First-principles data

When Cs$_{3}$SrCd$_{2}$Cl$_{9}$ (P$\bar{3}$m1) is calculated with r2SCAN+rVV10, the d$_{NN}$(Cd–Cl) is 2.60 Å, the d$_{NN}$(Sr–Cl) is 2.80 Å and the d$_{NN}$(Cs–Cl) is 3.73 Å.
We ran r2SCAN+rVV10 on Rb$_{2}$MnSe$_{2}$ (Ibam) and found that its c-axis hole effective mass is 3.0 mₑ, its hole effective mass along a is 20 mₑ and its m$_{h}$* (∥ b) is 33 mₑ.
We ran r2SCAN+rVV10 on C$_{8}$H$_{24}$F$_{6}$N$_{7}$NiP (P$\bar{1}$) and found that its electron effective mass m* is 17.00 mₑ.
We ran DFT-r2SCAN on Ba$_{2}$Au$_{4}$Ga$_{3}$Sn (P$\bar{4}$m2) and found that its mean atoms-in-molecules (AIM) basin volume for Ba is 25.7 Å3, its mean atoms-in-molecules (AIM) basin volume for Au is 27.3 Å3, its mean atoms-in-molecules (AIM) basin volume for Ga is 17.7 Å3 and its mean atoms-in-molecules (AIM) basin volume for Sn is 23.4 Å3.
When ZrCoRhIn (F$\bar{4}$3m) is calculated with DFT-r2SCAN, the d$_{NN}$(Co–In) is 2.77 Å, the d$_{NN}$(Zr–Co) is 2.77 Å and the d$_{NN}$(Zr–Rh) is 2.77 Å.
When Sr5MgGa4 (P4/mmm) is calculated with DFT-r2SCAN, the L* is 83, the a* is -1, the b* value is 3 and the C*$_{ab}$ is 3.
When Li$_{4}$Yb(BO$_{3}$)$_{2}$ (Pnnm) is calculated with DFT-r2SCAN, the ⟨q$_{Bader}$⟩(Li) is 0.89 e, the ⟨q$_{Bader}$⟩(Yb) is 1.67 e, the ⟨q$_{Bader}$⟩(B) is 2.39 e and the ⟨q$_{Bader}$⟩(O) is -1.67 e.
When Cs2TlVOF5 (I4mm) is calculated with r2SCAN+U, the in-plane (ab) electron effective mass is 11 mₑ and the electron effective mass along [001] is 40 mₑ.
When Na3Li2AlSi2O8 (Cmce) is calculated with DFT-r2SCAN, the 3p-projected electron count per Al site in the occupied bands is 0.7, the DOS-weighted average of E − E$_{VBM}$ over occupied Al 3p states is -4.04 eV, the 3p-projected electron count per Si site in the occupied bands is 0.9, the DOS-weighted average of E − E$_{VBM}$ over occupied Si 3p states is -3.63 eV, the 2p-projected electron count per O site in the occupied bands is 5.3 and the DOS-weighted average of E − E$_{VBM}$ over occupied O 2p states is -2.16 eV.
When NiZr$_{6}$N$_{4}$ (Cmcm) is calculated with DFT-r2SCAN, the real dielectric function ε$_{1}$(633 nm) is -5.6 and the imaginary dielectric function ε$_{2}$(633 nm) is 18.
When Li$_{2}$HgZnF$_{6}$ (R3) is calculated with DFT-r2SCAN, the volume is 11 Å3/atom.
We ran DFT-r2SCAN on PtTi6N4 (Cmcm) and found that its unscreened Drude ħω_p is 3.19 eV, its minimum unscreened plasma energy over polarizations is 2.02 eV, its energy of the lowest plasmon mode is 11.86 eV, its −Re(ε)/Im(ε) at a wavelength of 633 nm is 0.26, its α$_{s}$ (opaque sample) is 39 % and its luminous transmittance T$_{lum}$ for a 10 nm thin film is 28 %.
We ran r2SCAN+rVV10 shifted to the HSE06 gap on Cs$_{2}$ZrI$_{6}$ (cesium zirconium iodide) (Fm$\bar{3}$m) and found that its direct-transition absorption coefficient α(589 nm) is 0.00 per μm and its theoretical maximum power conversion efficiency of a 0.5 μm thick solar cell from direct absorption is 7.7 %.
When HfMo$_{7}$ (Im$\bar{3}$m) is calculated with DFT-r2SCAN, the d$_{NN}$(Hf–Mo) is 2.76 Å and the nearest-neighbour Mo–Mo distance is 2.76 Å.
We ran DFT-r2SCAN on Ca2MgAg2 (P4/mbm) and found that its ⟨q$_{Bader}$⟩(Ca) is 1.35 e, its ⟨q$_{Bader}$⟩(Mg) is 0.69 e and its ⟨q$_{Bader}$⟩(Ag) is -1.69 e.
We ran DFT-r2SCAN on η-carbide Mo$_{6}$Ni$_{6}$C and found that its 4d-projected electron count per Mo site in the occupied bands is 5.2, its occupied Mo 4d band center relative to the Fermi level is -2.89 eV, its 3d-projected electron count per Ni site in the occupied bands is 8.8, its occupied Ni 3d band center relative to the Fermi level is -2.38 eV, its 2p-projected electron count per C site in the occupied bands is 3.2 and its occupied C 2p band center relative to the Fermi level is -4.84 eV.
When Sc$_{2}$ZrIr (Pnma) is calculated with DFT-r2SCAN, the ε$_{2}$^inter(0.5 eV) is 63, the ε$_{2}$^inter(0.75 eV) is 38, the ε$_{2}$^inter(1 eV) is 31, the ε$_{2}$^inter(1.25 eV) is 30, the ε$_{2}$^inter(1.5 eV) is 25 and the ε$_{2}$^inter(2 eV) is 18.
When Y$_{2}$RuIrIn (Imm2) is calculated with DFT-r2SCAN, the volume is 22 Å3/atom.
When La$_{6}$InAl (P4/mmm) is calculated with DFT-r2SCAN, the mean imaginary part of the interband dielectric function from 800 to 2500 nm is 43.
We ran DFT-r2SCAN on Ti5Ge3N (P63/mcm) and found that its bulk modulus B is 160 GPa.
When Fr3CuF6 (P-1) is calculated with DFT-r2SCAN, the formation energy is -2.5 eV per atom.
We ran DFT-r2SCAN on CuSnSbO$_{6}$ (P4$_{2}$nm) and found that its formation energy is -1.4 eV per atom.
When C14H9Cl3N2 (P-1) is calculated with r2SCAN+rVV10, the electron effective mass m* is 18.00 mₑ.
We ran DFT-HSE06 on K2BaNpO5 (Immm) and found that its calculated direct band gap is 4.06 eV.
When Ca$_{2}$Ni$_{3}$RhSn$_{4}$ (P$\bar{4}$m2) is calculated with DFT-r2SCAN, the Ca 3d PDOS at E$_{F}$ (states/eV/Ca atom) is 0.34, the Ni 3d PDOS at E$_{F}$ (states/eV/Ni atom) is 0.47, the Rh 4d PDOS at E$_{F}$ (states/eV/Rh atom) is 0.59, the Sn 5s PDOS at E$_{F}$ (states/eV/Sn atom) is 0.034 and the Sn 5p PDOS at E$_{F}$ (states/eV/Sn atom) is 0.40.
When CeYS$_{3}$ (Pnma) is calculated with DFT-r2SCAN, the net magnetic moment μ is 0.2 μ_B/atom.
When C6H14F4HfN2O2 (C2/c) is calculated with r2SCAN+rVV10, the formation energy is -1.0 eV per atom.
We ran DFT-r2SCAN on Mg$_{5}$Au$_{6}$Sn (Cmmm) and found that its plasma frequency is 6.31 eV, its square root of the mean-square Fermi velocity is 10.2 ×10⁵ m/s, its product of electrical resistivity ρ and carrier mean free path λ is 13.3 ×10⁻¹⁶ Ω m², its lowest plasma frequency ω$_{p}$ is 5.54 eV, its highest plasma frequency ω$_{p}$ in any direction is 6.71 eV and its product of resistivity and electron mean free path along the most favourable axis is 11.8 ×10⁻¹⁶ Ω m².
We ran DFT-r2SCAN on PdP$_{2}$O$_{6}$ (Pmna) and found that its ⟨q$_{Bader}$⟩(Pd) is 1.07 e, its ⟨q$_{Bader}$⟩(P) is 3.87 e and its ⟨q$_{Bader}$⟩(O) is -1.47 e.
When CrNb$_{4}$S$_{8}$ (P6$_{3}$/mmc) is calculated with DFT-r2SCAN, the DOS at the Fermi level is 0.26 per eV per atom.
When HfRhSi (Pnma) is calculated with DFT-r2SCAN, the 5d-projected electron count per Hf site in the occupied bands is 3.1, the occupied Hf 5d band center relative to the Fermi level is -2.67 eV, the 4d-projected electron count per Rh site in the occupied bands is 8.3, the occupied Rh 4d band center relative to the Fermi level is -3.33 eV, the 3p-projected electron count per Si site in the occupied bands is 3.0 and the occupied Si 3p band center relative to the Fermi level is -3.76 eV.
When BaZn(SeO$_{4}$)$_{2}$ (R$\bar{3}$) is calculated with DFT-r2SCAN, the energy spacing of the two uppermost valence bands is 0.00 eV.